compound & space group & case & theory & result \\
\hline
defect chalcopyrite cadmium thioaluminate & I4̄ & (110) slab & r2SCAN+rVV10 & surface energy per unit area 0.85 J/m² \\
HfTi2Al & Cmcm & (110) surface & r2SCAN meta-GGA & WF 3.60 eV \\
Y2Be2SiO7 & P21 & - & r2SCAN meta-GGA & bulk modulus K 167 GPa \\
BiAlWO6 & P31c & - & r2SCAN meta-GGA & bulk modulus K 90 GPa \\